Calculated properties

4H-silicon carbide [No. 186], Ga incorporated on the C sublattice, 4H phase, 1×10²⁰ defects/cm³ on C h sites, +2 charge state, spin moment 3 μB each, excluding scattering by free carriers; PBEsol (partly with r²SCAN force constants) + T-matrix and Boltzmann transport (remark: the same calculation in r2SCAN missed its lab check on dopants that give free carriers; the defect's scattering is probably a little low; leaves out scattering by the defect's spin or reorientation; from a small supercell, whose images affect the defect strongly); lattice thermal conductivity perpendicular to the c axis at 300 K 160 W m⁻¹ K⁻¹; phonon thermal conductivity parallel to the c-axis at T = 300 K 144 W m⁻¹ K⁻¹